Simulation summary

SOGGA gives CoSnNi6 (space group P4/mmm) (remark: doubtful: it includes the strain energy of another functional's geometry) an enthalpy of formation of -0.09 eV/atom.